Computed values

Ag₂BaO₂ (I4₁/amd, no. 141), C incorporated on the O sublattice; r²SCAN with HSE06 band edges; ZPL (h⁺ capture at q = 0) 1.54 eV; relaxation energy E_rel (hole capture, initial charge 0) 0.42 eV; ⟨ħω⟩ (h⁺ capture, initial q = 0) 60 meV; classical activation barrier to radiationless hole capture at a centre of charge 0 0.76 eV; luminescence band maximum for radiative capture of a hole by the defect with charge 0 1.12 eV; PL FWHM (300 K, hole capture, initial charge 0) 0.41 eV
NbScO₄ (Pnc2, no. 30), F incorporated on the O sublattice, 4c (0.19, 0.21, 0.29); r²SCAN with HSE06 band edges (remark: further charges may be stable); ZPL (h⁺ capture at q = 0) 4.08 eV; relaxation energy E_rel (hole capture, initial charge 0) 0.87 eV; ⟨ħω⟩ (h⁺ capture, initial q = 0) 82 meV; lower bound on the Huang–Rhys factor S for hole capture in charge state 0 10.6; classical activation barrier to radiationless hole capture at a centre of charge 0 2.95 eV; luminescence band maximum for radiative capture of a hole by the defect with charge 0 3.21 eV
NbS₄ (C2/c, no. 15), Nb monovacancy; r²SCAN+rVV10 with HSE06 band edges (remark: further charges may be stable; From another starting structure this defect rearranged the whole cell, so a lower form exists, its energies are upper limits, and its levels may be wrong); ZPL position for electron capture by a center of charge 0 0.84 eV; reorganization energy for electron capture by the q = 0 defect 0.50 eV; ⟨ħω⟩ (e⁻ capture, initial q = 0) 18 meV; lower bound on the Huang–Rhys factor S for electron capture in charge state 0 27.0; classical nonradiative multiphonon (NMP) barrier for electron capture in charge state 0 0.06 eV
andalusite (Al₂SiO₅), interstitial Al; r²SCAN with HSE06 band edges (remark: further charges may be stable); ZPL (h⁺ capture at q = +1) 3.58 eV; relaxation energy E_rel (hole capture, initial charge +1) 1.62 eV; ⟨ħω⟩ (h⁺ capture, initial q = +1) 55 meV; lower bound on the Huang–Rhys factor S for hole capture in charge state +1 29.7; classical activation barrier to radiationless hole capture at a centre of charge +1 0.59 eV; luminescence band maximum for radiative capture of a hole by the defect with charge +1 1.96 eV